Computed values

Within RPBE//r2SCAN+rVV10, the ligand transfer F* + Zn(acac)2 → acac* + ZnF(acac), which hands acac to the added Al atom (originally bonded to 5 F) on α-AlF3(01-12) with one added AlF3 unit (1.92 nm² cell) (remark: r2SCAN+rVV10 missed its lab check on barriers; a higher saddle may lie on the way; a lower path may exist; a more strongly bound state lies off this path; the barrier may be largely the molecule's release from another site; the product has a lower form; the saddle covers only part of the step) is found to have a maximum energy climb along the path through desorption, from any state to a later one of 0.98 eV.
The ligand transfer F* + Sn(acac)2 → acac* + SnF(acac), which hands acac to the added Zn atom (originally bonded to 5 F) on ZnF2(110) with one added ZnF2 unit (periodic surface cell, 1.65 nm² in area) was studied in ωB97M-V//r2SCAN+rVV10 (remark: r2SCAN+rVV10 missed its lab check on barriers; a higher saddle may lie on the way; a lower path may exist; a more strongly bound state lies off this path; the saddle covers only a later part of the step), where its maximum energy climb along the path through desorption, from any state to a later one equals 1.03 eV.
Within r2SCAN+rVV10 on rescaled rev-vdW-DF2 geometries, outward migration of nitrogen at Pt(111) (weakest-bound of 5 N adatoms per supercell (10.6 atoms/nm²), from its preferred site 2.15 to 4.3 Å below the surface to its preferred subsurface site in the top 2.15 Å, others still adsorbed) (remark: not checked against measurements) is found to have a zero-point-exclusive overall barrier height of 1.94 eV.
The reaction O-H* + InMe2(dmp) → O-InMe2* + NMe2Pr (first ligand exchange; dmp = 3-dimethylaminopropyl) on hydroxylated cubic bixbyite In2O3(111) with 3.4 bridging OH groups per nm² (slab model with a 1.78 nm² lateral cell) was studied in RPBE//r2SCAN+rVV10 (remark: r2SCAN+rVV10 missed its lab check on barriers; a higher saddle may lie on the way; the path ends above the lowest product, and the step's own rise may be far lower), where its overall barrier height, largest energy difference between any state and a later, higher one, counting desorption equals 1.47 eV.
Within RPBE on rescaled rev-vdW-DF2 geometries, outward diffusion of N at the Ru(10-10) surface (the most weakly bound atom of an adsorbed layer of 4.3 N atoms/nm² (3 per cell), with the others left on the surface, from its most stable site up to 2.15 Å deep to that on the surface) (remark: not checked against measurements) is found to have a zero-point-exclusive overall barrier height of 0.00 eV.
inward transport of atomic fluorine at the NiAl (100) facet terminated by aluminum (10.6 at./nm² of adsorbed F (7 per simulation cell), surface-to-subsurface migration of the weakest-bound atom between its most stable sites, final depth up to 2.15 Å, others as surface spectators) was studied in BEEF-vdW on rescaled rev-vdW-DF2 geometries (remark: not checked against measurements; metastable, as a structure with a displaced host atom lies lower; a lower minimum on the outer side makes the barrier from there higher; the saddle leads to a state with a displaced host atom), where its zero-point-exclusive overall barrier height equals 1.94 eV.
The reaction O-H* + O-Sn(NMe2)3* → (O)2Sn(NMe2)2* + HNMe2 (later ligand exchange; following O-H* + Sn(NMe2)4 → O-Sn(NMe2)3* + HNMe2; the grafted Sn is bonded to one O and one OH of the surface) on hydroxylated (010) surface of β-Ga2O3 with terminal and bridging OH densities of 5.8 and 5.8 nm⁻², respectively (slab model with a 1.37 nm² lateral cell) was studied in HSE06-D3(BJ)//r2SCAN+rVV10 (remark: r2SCAN+rVV10 missed its lab check on barriers; a higher saddle may lie on the way; the path ends above the lowest product, and the step's own rise may be far lower), where its overall barrier height, largest energy difference between any state and a later, higher one, counting desorption equals 1.52 eV.
The reaction N-H* + TiI4 → N-TiI3* + HI (first ligand exchange) on TiN(111) where the next N layer is entirely NH (slab model with a 0.93 nm² lateral cell) was studied in r2SCAN+rVV10 (remark: this method missed its lab check on barriers; a higher saddle may lie on the way; crowded by its periodic images; no saddle was found; the path ends above the lowest product, and the step's own rise may be far lower), where its overall barrier height, largest energy difference between any state and a later, higher one, counting desorption equals 1.10 eV.